Calculated properties

crystal, space group, system, functional, remark, γ_surf [J m-2]
ordered Zr₀.₆Ti₀.₄N(1 0 0) slab, C2/m, 10.6 Å film, PBEsol, doubtful: it includes the strain energy of another functional's geometry, 1.99
TiTaNbC3, I4mm, "(110) surface, 8.8 Å film", PBE, doubtful: it includes the strain energy of another functional's geometry, 1.50